Computed values

formula & space group & system & method & remark & result & lab value \\
\hline
rhombohedral Rb$_3$NbSeTe$_3$ & R3m & (0001) plane strained biaxially by +2.4% & PBEsol & - & frequency of the lowest Γ-point optical mode (negative values denote imaginary frequencies) 31.85 1/cm & - \\
In3GaSe3S & R3m & +1.5% shear strain between [1-100] and [0001] & HSE06+D3(BJ) & - & frequency of the lowest Γ-point optical mode (negative values denote imaginary frequencies) 19.71 1/cm & - \\
tetragonal Sr$_4$Zn & I4/m & - & PET-OMAD-S (machine-learned potential) & - & frequency of the lowest Γ-point optical mode (negative values denote imaginary frequencies) 44.09 1/cm & - \\
monoclinic Na$_2$Hf$_2$O$_5$ & C2/m & -0.75% [100] uniaxial strain & r2SCAN & - & frequency of the lowest Γ-point optical mode (negative values denote imaginary frequencies) 26.05 1/cm; ⟨ε$_∞$⟩ 2.920; n$_{avg}$ (long-wavelength limit, mean over directions) 1.709 & - \\
scheelite YNbO$_4$ & - & (001) plane strained biaxially by +2.4% & PBEsol & - & frequency of the lowest Γ-point optical mode (negative values denote imaginary frequencies) 113.8 1/cm; ⟨ε$_∞$⟩ 4.810; n$_{avg}$ (long-wavelength limit, mean over directions) 2.193; birefringence (n$_e$ − n$_o$) -0.085 & - \\
tetragonal RhAl$_3$ & P4/nmm & - & PBEsol & - & frequency of the lowest Γ-point optical mode (negative values denote imaginary frequencies) 62.62 1/cm & - \\
ScTl2InCl6 & R3 & -1.5% uniaxial strain along [1-100] & PBEsol & - & frequency of the lowest Γ-point optical mode (negative values denote imaginary frequencies) 32.25 1/cm; ⟨ε$_∞$⟩ 4.092; n$_{avg}$ (long-wavelength limit, mean over directions) 2.023 & - \\
AgCuCdSiSe4 & I-4 & - & PBEsol & - & frequency of the lowest Γ-point optical mode (negative values denote imaginary frequencies) 32.55 1/cm & - \\
cubic ZrCu$_2$Hg & Fm$\bar{3}$m & same cell size and shape as ZrCu$_2$Zn & r2SCAN & - & frequency of the lowest Γ-point optical mode (negative values denote imaginary frequencies) 157.4 1/cm & - \\
monoclinic Pt$_5$Li & C2/m & - & r2SCAN & - & frequency of the lowest Γ-point optical mode (negative values denote imaginary frequencies) 69.49 1/cm & - \\
tetragonal Fe$_2$CuAl$_3$ & P4/mmm & +1.5% [110] uniaxial strain & r2SCAN & doubtful: the cells may be in different spin or electronic states, so their differences needn't come from the stated change & frequency of the lowest Γ-point optical mode (negative values denote imaginary frequencies) 129.2 1/cm & - \\
Ge2N2O & Cmc21 & +1% uniaxial strain along [010] & PBEsol & - & frequency of the lowest Γ-point optical mode (negative values denote imaginary frequencies) 136.6 1/cm; ⟨ε$_∞$⟩ 4.154; n$_{avg}$ (long-wavelength limit, mean over directions) 2.038 & Ge2N2O (phase not stated): refractive index 1.8 (film, GeO2 layer nitrided by long ammonia anneal) \\
rhombohedral Tl$_2$SnPbBr$_6$ & R3 & - & SevenNet-l3i5 (machine-learned potential) & - & frequency of the lowest Γ-point optical mode (negative values denote imaginary frequencies) 25.67 1/cm & - \\
CaAl2Bi2 & R-3m & - & r2SCAN & - & frequency of the lowest Γ-point optical mode (negative values denote imaginary frequencies) 51.90 1/cm & - \\
tetragonal Ti$_2$ZrNi$_4$Sb$_4$ & I$\bar{4}$2m & [100]–[001] shear strain: +3% & PBEsol & - & frequency of the lowest Γ-point optical mode (negative values denote imaginary frequencies) 102.1 1/cm & - \\
BiSb3SeTe5 & R3m & - & rVV10 & - & frequency of the lowest Γ-point optical mode (negative values denote imaginary frequencies) 18.37 1/cm & - \\